Calculations on MgLi₇ [Im3̄m, cubic] with PET-MAD-S 1.6 (machine-learned potential) yield a mixing energy relative to Li and Mg in the Im3̄m structure of -10.99 meV/atom and a Poisson's ratio (Voigt–Reuss–Hill average) of 0.328.